Simulation summary

Within DFT (PBE), Al2SiO5 (Pnma, No. 62) (with the lattice vectors of Ga2SiO5) is found to have an electron effective mass of 0.39 m_0.

A 2D sheet of GeSb2S2Te2 (-1.6% equibiaxial in-plane strain) was studied in r2SCAN meta-GGA, where its electron effective mass equals 0.33 m_0.